{"formula": "one cobalt atom on an unsupported 1T-phase ZrS2 monolayer with one sulfur vacancy on the upper side", "case": "landing site for approach from below", "xc": "r²SCAN+rVV10", "remark": "the spin state depends on the k-mesh", "site-projected moment of Co (Hirshfeld scheme) [μB]": 0.32, "total spin moment M_tot [μB]": 1}
{"formula": "lone cobalt atom on a free-standing one-layer 1H-MoSe2 membrane with a small pore of two neighbouring missing Se columns", "case": "at its adsorption site", "xc": "r²SCAN+rVV10", "remark": "the spin state depends on the k-mesh", "site-projected moment of Co (Hirshfeld scheme) [μB]": 1.69, "total spin moment M_tot [μB]": 1}
{"formula": "lone Co atom on free-standing graphene with a single C vacancy, strained by +4% biaxially", "case": "at the saddle point for penetration through the sheet", "xc": "r²SCAN+rVV10", "remark": "the spin state depends on the k-mesh", "site-projected moment of Co (Hirshfeld scheme) [μB]": 0.00, "total spin moment M_tot [μB]": 0}